Computed values

- Co₅Sc₂B₄ (space group Pbam): DFT (r2SCAN) shear modulus 132 GPa, Young's modulus 328 GPa
- ZnBeTa (space group Imma): DFT (r2SCAN) shear modulus 125 GPa, Young's modulus 304 GPa
- CoHF₃ (space group P2₁/c): r2SCAN+rVV10 shear modulus 28 GPa, Young's modulus 73 GPa
- OsMn₄V₅ (space group P4/mmm): DFT (r2SCAN) shear modulus 92 GPa, Young's modulus 216 GPa
- Zr₂BN (space group I4₁/amd): DFT (r2SCAN) shear modulus 148 GPa, Young's modulus 358 GPa
- IrHfGe (space group Pnma): DFT (PBEsol) shear modulus 97 GPa, Young's modulus 252 GPa
- Rh₁₇V₃₆C₁₈Sb (space group P6̄m2): DFT (r2SCAN) shear modulus 113 GPa, Young's modulus 294 GPa
- Ti₄N₃ (space group Cmmm): DFT (r2SCAN) shear modulus 127 GPa, Young's modulus 324 GPa
- CuHf₄N₂ (space group P6₃/mmc): DFT (r2SCAN) shear modulus 88 GPa, Young's modulus 226 GPa
- Pd₃NaS₄ (space group Pm3̄n): DFT (r2SCAN) shear modulus 15 GPa, Young's modulus 43 GPa
- SnGeO₃ (space group R3̄): r2SCAN+rVV10 shear modulus 34 GPa, Young's modulus 83 GPa
- La₂CaSb₂ (space group P4/mbm): DFT (r2SCAN) shear modulus 34 GPa, Young's modulus 84 GPa
- Sc₂AsS (space group P6₃/mmc): DFT (r2SCAN) shear modulus 67 GPa, Young's modulus 163 GPa
- Li2Zr6BCl15 (space group I4/mmm): r2SCAN+rVV10 shear modulus 26 GPa, Young's modulus 63 GPa
- Al₃Fe₅B₂ (space group P4/mbm): DFT (r2SCAN) shear modulus 56 GPa, Young's modulus 150 GPa
- ZrSiS (space group P4/nmm): r2SCAN+rVV10 shear modulus 96 GPa, Young's modulus 234 GPa
- SrPd5Sn3 (space group Pnma): DFT (PBEsol) shear modulus 24 GPa, Young's modulus 67 GPa
- Li₁₂K₃RbSi₄O₁₆ (space group I4/m): DFT (PBEsol) shear modulus 39 GPa, Young's modulus 99 GPa
- In₄Rh₂Sc₅ (space group Pbam): DFT (r2SCAN) shear modulus 48 GPa, Young's modulus 122 GPa
- Sr3Pt2 (space group R-3): DFT (r2SCAN) shear modulus 18 GPa, Young's modulus 46 GPa
- RuNb₄Ta₄ (space group C2/m): DFT (r2SCAN) shear modulus 66 GPa, Young's modulus 178 GPa
- CaBa₂TeO₆ (space group Fm3̄m): DFT (r2SCAN) shear modulus 72 GPa, Young's modulus 179 GPa
- VMg₄O₅ (space group I4/m): r2SCAN+U shear modulus 129 GPa, Young's modulus 309 GPa
- YGa3N4 (space group Cm): r2SCAN+rVV10 shear modulus 55 GPa, Young's modulus 149 GPa